- AuBiO2 in P21/m: HISS calculated band gap 2.14 eV
- hexagonal InVSe2 in P-6m2: DFT-r2SCAN lattice parameter a 3.331 Å, unit-cell parameter c 9.057 Å, crystal density 6.177 g/cm³, average distance from each atom to its closest neighbor 2.597 Å, smallest interatomic separation 2.469 Å
- orthorhombic Li2MgI4 in Cmmm, Te atom occupying an I lattice site (5-fold site), substitution level 1/16: DFT-HSE06 lattice parameter a 8.721 Å, length of lattice vector b 12.00 Å, unit-cell parameter c 4.150 Å, average bond length at the dopant site (5 nearest neighbors) 3.009 Å, relative change in mean atomic volume 0.551 %
- RhPt, (10-11)-oriented slab, around 9 Å thick, {533} surface in the parent cubic setting: DFT-PBEsol vacuum work function 5.47 eV
- Zr2VCu3 in R-3m: AM05 magnetic moment 0.10 μB per atom
- Hf4Pd2AgAu5 in I4mm: optPBE-vdW V/N 18.4 Å³ per atom
- cubic Nb2MoRu in Fm-3m, Fe atom occupying a Mo lattice site, substitution level 1/8: DFT-HSE06 density of electronic states g(E) within roughly 0.4 eV on either side of the Fermi level 0.305 states/eV per atom, spin polarization P close to the Fermi level 3.51 %, net magnetic moment of the simulation cell (spin only) 2.184 μ_B, maximum local spin moment 2.796 μ_B
- trigonal Ba3SrTa2O9 in P-3m1, C atom occupying an O lattice site (6-fold site), doped with 11.1% carbon: DFT-PBEsol (remark: doubtful) calculated widest gap in the density of states around E_F 0.534 eV
- tetragonal BaCoGe in P4/nmm: DFT-HSE06 (remark: doubtful: it includes the strain energy of another functional's geometry) ΔH_f -0.19 eV atom⁻¹
- wolframite-type scandium orthotantalate, Ce atom occupying a Sc lattice site, substitution level 1/4: DD-r²SCANH calculated widest gap in the density of states around E_F 3.234 eV, calculated energy of the lowest unoccupied state relative to the highest occupied state 3.135 eV, net magnetic moment of the simulation cell (spin only) 1 μ_B, maximum local spin moment 0.973 μ_B
- orthorhombic AuSn4Sb3 in Pmn2_1: PET-MAD-S 1.6 (machine-learned potential) (remark: without LO-TO splitting) highest-frequency Γ mode without LO–TO splitting 177 cm⁻¹
- trigonal CoNiW2P4 in P-3m1: DFT-r2SCAN lattice parameter a 3.310 Å, unit-cell parameter c 11.15 Å, crystal density 9.558 g/cm³, average distance from each atom to its closest neighbor 2.318 Å, smallest interatomic separation 2.248 Å
- monoclinic NbWS3Se in Pm, 2D form, layer count 1: HISS density of electronic states g(E) within roughly 0.2 eV on either side of the Fermi level 0.292 states/eV per atom
- ferroelectric LiNbO3 in R3c, La substituting for Nb, 1 in 8: r²SCAN+D3(BJ) calculated energy of the lowest unoccupied state relative to the highest occupied state 1.006 eV
- VAl12 in Im-3, neutral Al vacancy, 52-atom cell: DFT-r2SCAN density of electronic states g(E) within roughly 0.4 eV on either side of the Fermi level 0.412 states/eV per atom, spin polarization P close to the Fermi level -17.56 %, maximum local spin moment 1.743 μ_B
- orthorhombic Au4InSn2 (010) surface in Pbam, d_slab = 10.4 Å: DFT-r2SCAN average distance from each atom to its closest neighbor 2.694 Å, film thickness measured between the outermost atomic centers 9.255 Å, smallest interatomic separation 2.633 Å
- orthorhombic Ca2AsH in Cmcm, neutral missing Ca atom (8-fold site), 32 atoms per supercell, pure elements as reference: DFT-PBEsol formation energy E_f 4.19 eV
- 14H-plumbous iodide in P3m1, 2D form, 4-layer stack: rVV10 cleaving energy 0.26 J/m^2
- monoclinic Sn2Pt2S7Te in Cm: GW (G0W0 from r²SCAN) calculated widest gap in the density of states around E_F 1.372 eV, calculated energy of the lowest unoccupied state relative to the highest occupied state 1.372 eV
- HfIrGa5 in P4/mmm, neutral Ga-on-Ir antisite, 28-atom cell: DFT-r2SCAN average outward relaxation of the first-neighbor shell around the defect 0.034 Å, maximum host-atom displacement 0.036 Å
- LiCaGaN2 in P21/c, P substituting for N (site 2 of 2), 1 in 16: DFT-r2SCAN energy of substitution 1.48 eV
- hexagonal Sc5Pb3 in P6_3/mcm, Bi atom occupying a Pb lattice site, substitution level 1/12: DFT-PBEsol energy of substitution -0.40 eV
- trigonal Ge2Si5C5 in P3m1: DFT-r2SCAN lattice parameter a 3.195 Å, unit-cell parameter c 16.64 Å
- SrCo2N2 in I4/mcm: DFT-r2SCAN calculated band gap 0.00 eV
- K2MgGeS4 in C2, (100) surface, 10.6 Å film: r²SCAN+D3(BJ) ionisation energy 6.00 eV
- Ge5Si in P21/m, (100) surface, 13.8 Å film, hydrogen-capped: WC CBM depth below vacuum 3.73 eV
- tetragonal NbRu3Si2 in P4/mmm, neutral Nb on the Ru site (13-fold site), 24-atom simulation cell: DFT-PBEsol density of electronic states g(E) within roughly 0.4 eV on either side of the Fermi level 0.496 states/eV per atom
- orthorhombic Ba3LaO4 (010) surface in Pmn2_1, d_slab = 7.6 Å: DFT (LDA) vacuum work function 2.66 eV
- monoclinic Rb4IrO4 (010) surface in C2/m, d_slab = 9.7 Å: DFT-r2SCAN CBM depth below vacuum 2.96 eV
- monoclinic Hf2VS3Se3 in Cm: rVV10 lattice parameter a 18.87 Å, length of lattice vector b 3.621 Å, unit-cell parameter c 5.947 Å, crystal density 6.056 g/cm³, average distance from each atom to its closest neighbor 2.529 Å, cell angle beta (conventional cell) 90.07 degrees
- Li2TaNbO6 in Pmm2, S substituting for O (next to 1 Nb), 1 in 18: DFT-HSE06 calculated widest gap in the density of states around E_F 2.259 eV, calculated energy of the lowest unoccupied state relative to the highest occupied state 2.259 eV
- Zr3CoNi2Al3, (10-10)-oriented slab, thickness ≈ 12 Å, indices referred to the ordered cell: optB88-vdW vacuum work function 3.38 eV